strontium palladium platinum antimonide (Sr₂PdPt₃Sb₄) [P4̄m2, no. 115]
functional: r2SCAN
interband ε2 (3 eV): 8.4
interband ε2 (5 eV): 7.4

V₄GeC₂As [P6̄m2, no. 187]
functional: r2SCAN
plasma frequency: 3.90 eV
rms Fermi velocity: 3.06 ×10⁵ m/s
resistivity times mean free path: 11.9 ×10⁻¹⁶ Ω m²
lowest plasma frequency: 3.52 eV
highest plasma frequency: 4.07 eV
resistivity times mean free path along best axis: 10.8 ×10⁻¹⁶ Ω m²

titanium niobium telluride (TiNb₂Te₄) [C2/m, no. 12]
functional: r2SCAN
remark: metallic, and in good metals electrons carry most of the heat
bulk over shear modulus: 1.62
longitudinal sound speed: 4.16 km/s
transverse sound speed: 2.42 km/s
mean sound speed: 2.69 km/s
Debye temperature: 275 K
minimum lattice thermal conductivity: 0.59 W/(m K)

strontium iron chloride (SrFe₂Cl₈) [C2/c, no. 15]
functional: r2SCAN+U+rVV10
hole mass (at 2° from a): 15 m_e
hole mass (along b): 39 m_e

sodium copper neptunium telluride (Na₂Cu₂NpTe₄) [P1̄, no. 2]
functional: r2SCAN+rVV10
hole mass (at 2° from a): 0.77 m_e
hole mass (at 7° from [01−1]): 4.6 m_e
hole mass (at 16° from [011]): 10 m_e

Nb2Ni12P7 [P-6]
functional: r2SCAN
reflectance (450 nm): 46 %
reflectance (550 nm): 48 %
reflectance (633 nm): 52 %
reflectance (650 nm): 53 %

AmZrF6 [Cmme]
functional: r2SCAN
site moments (Am): 6.32 μB

niobium vanadium oxide (Nb₃VO₈) [Cm, no. 8]
functional: r2SCAN+U
net magnetic moment: 0.25 μB/atom

thallium plutonium sulfide (TlPuS₂) [R3̄m, no. 166]
functional: r2SCAN+rVV10
mean Bader basin volume (Tl): 30.3 Å³
mean Bader basin volume (Pu): 20.6 Å³
mean Bader basin volume (S): 28.4 Å³

Zr₂CrCoIr₂Al₂ [P4̄m2, no. 115]
functional: r2SCAN
nearest neighbours (Co–Al): 2.68 Å
nearest neighbours (Ir–Al): 2.68 Å
nearest neighbours (Zr–Co): 2.70 Å
nearest neighbours (Zr–Ir): 2.70 Å
nearest neighbours (Zr–Cr): 2.75 Å

X1-Lu₂SiO₅
functional: r2SCAN
bulk over shear modulus: 2.17
longitudinal sound speed: 5.05 km/s
transverse sound speed: 2.70 km/s
mean sound speed: 3.01 km/s
Debye temperature: 390 K
minimum lattice thermal conductivity: 1.1 W/(m K)

2H-VS₂ [P6₃/mmc, no. 194]
functional: r2SCAN+rVV10
mean Bader basin volume (V): 8.8 Å³
mean Bader basin volume (S): 22.2 Å³

AgCu2F8 [I222]
functional: r2SCAN
hole mass (along a): 7.2 m_e
hole mass (along c): 14 m_e
hole mass (along b): 28 m_e

Ac4N2Se2S [C2/m]
functional: r2SCAN+rVV10
electrons per atom (filled shells, Se 4p): 4.6
band centre from the valence band top (filled shells, Se 4p): -1.83 eV
electrons per atom (filled shells, S 3p): 4.4
band centre from the valence band top (filled shells, S 3p): -2.83 eV

Ca2Ga2Se2S3 [P-3m1]
functional: r2SCAN+rVV10
field gradient Vzz (Ca): -0.60 ×10²¹ V/m²
field gradient's asymmetry (Ca): 0.00
quadrupole coupling size (Ca): 0.589 MHz
highest NQR line (Ca): 0.126 MHz
field gradient Vzz (Ga): -7.41 ×10²¹ V/m²
field gradient's asymmetry (Ga): 0.00

strontium arsenide (Sr₅As₃) [P6₃/mcm, no. 193]
functional: r2SCAN+rVV10
mean Bader basin volume (Sr): 22.0 Å³
mean Bader basin volume (As): 44.0 Å³

lanthanum cobalt boride (LaCoB) [P4/nmm, no. 129]
functional: r2SCAN+rVV10
mean Bader charge (La): 0.99 e
mean Bader charge (Co): -0.18 e
mean Bader charge (B): -0.81 e

Cu-Au-Zn compound Cu₄AuZn₄ [I4/mmm, no. 139]
functional: r2SCAN
quadrupole coupling size (Zn): 3.48 MHz
highest NQR line (Zn): 0.943 MHz

CdIn₂GeAs₄ [I4̄2m, no. 121]
functional: r2SCAN+rVV10
mean electron effective mass: 0.02 m_e

C8H8O6Zn [C2/c]
functional: r2SCAN+rVV10
formation energy: -0.68 eV/atom

K₂ZrSi₂O₇ [P2₁/c, no. 14]
functional: r2SCAN shifted to the HSE06 gap
refractive index at 589 nm (nearly perpendicular to the ab plane): 1.67
refractive index at 589 nm (along b): 1.70
refractive index at 589 nm (at 4° from a): 1.70
experiment: refractive index = 1.665 (khibinskite, at 589 nm, least principal value)

Ti-Ta-Nb compound TiTa₂Nb [Fm3̄m, no. 225]
functional: r2SCAN
absorption of a small sphere in water (400 to 700 nm): 16 μm²/μm³
absorption of a small sphere in water (700 to 1350 nm): 4.9 μm²/μm³

Ba-Cd-In compound Ba₂Cd₃In [Cm, no. 8]
functional: r2SCAN
formation energy: -0.45 eV/atom

Ta-Mo-Rh compound Ta₄MoRh [P4/mmm, no. 123]
functional: r2SCAN
width of hyperbolic range: 0.00 eV
mean interband ε2 from 800 to 2500 nm: 49

Ca-Ir-Pd compound Ca₈IrPd₂ [C2/m, no. 12]
functional: r2SCAN
electrons per atom (filled shells, Ir 5d): 8.9
band centre from the Fermi level (filled shells, Ir 5d): -1.93 eV
electrons per atom (filled shells, Pd 4d): 9.7
band centre from the Fermi level (filled shells, Pd 4d): -2.90 eV

C₁₆H₁₀Cl₄O₆Zn [P1̄, no. 2]
functional: r2SCAN+rVV10
energy above hull: 284 meV/atom
cohesive energy: 5.00 eV/atom
density: 1.94 g/cm³

Sr2CaMg3 [P4/mmm]
functional: r2SCAN
width of hyperbolic range: 0.00 eV
mean interband ε2 from 800 to 2500 nm: 13

PuPO [Cmcm, no. 63]
functional: r2SCAN
states at the Fermi level per eV per atom of its element (Pu 6d): 0.086
states at the Fermi level per eV per atom of its element (Pu 5f): 1.77
states at the Fermi level per eV per atom of its element (P 3p): 0.22
states at the Fermi level per eV per atom of its element (O 2p): 0.041

La-Mg-Ga compound La₄MgGa₃ [P4/mmm, no. 123]
functional: r2SCAN
volume: 27.8 Å³/atom

La-Ni-Ru-Ga compound LaNiRu₂Ga₄ [R3̄m, no. 166]
functional: r2SCAN
nearest neighbours (Ni–Ga): 2.46 Å
nearest neighbours (Ru–Ga): 2.53 Å
nearest neighbours (La–Ga): 3.12 Å

HfZr₂CoCu₂Al₃ [Amm2, no. 38]
functional: r2SCAN
nearest neighbours (Cu–Al): 2.49 Å
nearest neighbours (Co–Al): 2.53 Å
nearest neighbours (Hf–Co): 2.59 Å
nearest neighbours (Zr–Co): 2.63 Å

C₁₀H₁₀N₄O₂S₂ [P1̄, no. 2]
functional: HSE06
computed least direct gap: 4.03 eV
computed band gap with spin-orbit coupling: 3.96 eV